First-principles data

* In3NPSb (P3m1): WC electronic DOS in a window of about ±0.2 eV centered on the Fermi energy 0.191 states/eV per atom
* ordered PtGe0.5Si0.5 (100) (Pmn2_1), 3.7 Å thick film: optB88-vdW electronic DOS in a window of about ±0.2 eV centered on the Fermi energy 0.471 states/eV per atom
* Ti2CoCuSb2 (R3m): DFT-r2SCAN (remark: doubtful) electronic DOS in a window of about ±0.2 eV centered on the Fermi energy 0.770 states/eV per atom
* AlB2-type HfB2 (11-20) (P6/mmm), 6.3 Å thick film: vdW-DF electronic DOS in a window of about ±0.2 eV centered on the Fermi energy 0.368 states/eV per atom